Computed values

Q: What does r2SCAN + SOC give for the chromium iridium nitride Cr2IrN (R3m, No. 160)?
A: The anisotropy constant K is 1.41 MJ/m³ and the E_MAE is 0.20 meV per magnetic atom.

Q: What does r2SCAN + SOC give for the yttrium zirconium iron boride YZrFe6B4 (Pmmm, No. 47)?
A: The anisotropy constant K is 0.55 MJ/m³, the E_MAE is 0.076 meV per magnetic atom, the anisotropy field is 1.7 T, the magnetic hardness parameter √(K/(μ₀M_s²)) is 1.01 and the theoretical maximum energy product is 134 kJ/m³.

Task: estimate the r2SCAN + SOC result for Mn15Co4Ga (P4/mmm).
Answer: anisotropy constant K 0.31 MJ/m³, E_MAE 0.027 meV per magnetic atom, anisotropy field 0.77 T, magnetic hardness parameter √(K/(μ₀M_s²)) 0.62 and theoretical maximum energy product 207 kJ/m³

Q: What does r2SCAN + SOC give for the niobium vanadium copper germanide NbVCu2Ge4 (P4mm, No. 99)?
A: The anisotropy constant K is -0.022 MJ/m³ and the E_MAE is -0.016 meV per magnetic atom.